DFT results

Crystal & Space group & Method & ΔE_mix vs. P-3m1 LiLuTe2 and P-3m1 AgLuTe2 [meV per atom] \\
\hline
monoclinic LiAgLu2Te4 & P2/m & GGA-PBEsol & 2.616 \\